Simulation summary

* ScP3O9 (scandium metaphosphate) (P-6c2): r2SCAN0 calculated electronic band gap 8.36 eV
* Fe4PdF15 (C2): r2SCAN+U max. AM spin splitting 0.25 eV, average altermagnetic (AM) splitting of opposite-spin bands 0.091 eV, energy by which the lowest altermagnetic ordering is favored over its best non-AM competitor 8.1 meV per magnetic atom
* FeCoCs3O5 (R3m): r2SCAN+rVV10 average volume per atom 20.2 Å^3/atom
* α-zirconium nitride iodide (Pmmn): r2SCAN+D3 calculated monolayer E_g,dir − E_g 0.00 eV, depth of the highest occupied state below the vacuum level in an isolated layer 6.19 eV, vacuum potential step across an isolated monolayer 0.00 eV, calculated bulk-to-monolayer band-gap widening 0.09 eV, areal magnetization of an isolated monolayer 0 μB per nm²
* ordered CaSb0.5As0.5 (P2_12_12_1): DFT-r2SCAN net magnetization 0.00 Bohr magnetons per atom
* Heusler Pd2TiAl (Fm-3m): DFT-r2SCAN crystallographic density D_x 7.98 g cm⁻³, E_hull (compound itself excluded from the hull) -28 meV per atom, density of states at the Fermi level 0.83 per eV per atom
* W2RbOF5 (F222): r2SCAN+rVV10 crystallographic density D_x 7.22 g cm⁻³, crystal binding energy relative to isolated atoms 5.03 eV/atom
* K2Ba4Nb2O9(O2) (P1), no spin: DFT-r2SCAN formation energy -2.73 eV/atom
* CoFe2CrO6 (R3), transition: Curie: r2SCAN+U fit to orders θ_CW (fit to energies of magnetic configurations) -318 K
* SnHgZrTe (P4/nmm): DFT-r2SCAN average volume per atom 25.9 Å^3/atom
* ScPt6Be3 (P63mc): DFT-r2SCAN calculated electronic band gap 0.00 eV
* AgBaLi2 (P4/nmm): DFT-r2SCAN formation energy -0.06 eV/atom